## TaRu2 in P63/mmc, No. 194
hybrid DFT (HSE06) results
density of states N(E) averaged over approximately EF ± 0.2 eV: 0.567 states/eV per atom
polycrystalline shear modulus in the Voigt-Reuss-Hill approximation: 56.87 GPa
E_Hill: 160.1 GPa
elastic stiffness c11: 392.4 GPa
elastic stiffness c12: 356.2 GPa
elastic stiffness c13: 141.2 GPa

## W3Ir5 in Amm2, on the lattice of V3Ir5
DFT-LDA results
density of states N(E) averaged over approximately EF ± 0.2 eV: 0.536 states/eV per atom

## Cd3SeTe2 in Immm, No. 71
DFT-LDA results
density of states N(E) averaged over approximately EF ± 0.2 eV: 0.397 states/eV per atom

## TaMo7 in P4/mmm, No. 123
DFT (r2SCAN) results
remark: doubtful
density of states N(E) averaged over approximately EF ± 0.2 eV: 0.473 states/eV per atom

## InGa2AlN2As2 in Pm, No. 6, external pressure of 6 GPa
BEEF-vdW results
density of states N(E) averaged over approximately EF ± 0.2 eV: 0.139 states/eV per atom

## WGaAl2 in I4/mmm, No. 139
DFT (r2SCAN) results
density of states N(E) averaged over approximately EF ± 0.2 eV: 0.589 states/eV per atom
average vF: 4.171 10⁵ m/s

## Ta2PtCu3 in R-3m
hybrid DFT (HSE06) results
density of states N(E) averaged over approximately EF ± 0.2 eV: 0.565 states/eV per atom

## Zr2Co2FeNi in C2/m, No. 12
DFT-LDA results
density of states N(E) averaged over approximately EF ± 0.2 eV: 1.010 states/eV per atom
spin polarisation in the vicinity of the Fermi level: -23.30 %
maximum site-projected spin moment: 1.782 μ_B

## Ti2AgAl3 in Cmmm, No. 65, (010) in-plane biaxial strain of -0.75%
TPSS results
density of states N(E) averaged over approximately EF ± 0.2 eV: 0.489 states/eV per atom

## PdCu3 in I4/mmm, No. 139
hybrid DFT (HSE06) results
density of states N(E) averaged over approximately EF ± 0.2 eV: 0.236 states/eV per atom
average vF: 11.08 10⁵ m/s

## La2CuZnAl6 in P4mm
DFT (r2SCAN) results
remark: doubtful
density of states N(E) averaged over approximately EF ± 0.2 eV: 0.225 states/eV per atom

## Ta4WMoAg2 in Amm2, No. 38
vdW-DF3-opt1 results
density of states N(E) averaged over approximately EF ± 0.2 eV: 0.778 states/eV per atom

## VRu2Zn in P4/mmm, No. 123
DFT (r2SCAN) results
density of states N(E) averaged over approximately EF ± 0.2 eV: 0.646 states/eV per atom
average vF: 3.689 10⁵ m/s

## NiAu2CuSn2 in Immm, No. 71, +0.75% [001] uniaxial strain
OFR2 results
density of states N(E) averaged over approximately EF ± 0.2 eV: 0.435 states/eV per atom

## ScInZr2N4 in Cmmm
r2SCAN+SOC results
density of states N(E) averaged over approximately EF ± 0.2 eV: 0.234 states/eV per atom

## Ni6Ge2Si in P-62m, No. 189, (0001) in-plane biaxial strain of -1%
DFT-LDA results
density of states N(E) averaged over approximately EF ± 0.2 eV: 0.300 states/eV per atom